The (111) surface of tetragonal calcium magnesium selenide (Ca<sub>3</sub>MgSe<sub>4</sub>) (P4/mmm, tetragonal) was studied in r2SCAN+rVV10, where its surface energy γ equals 0.6 J m⁻².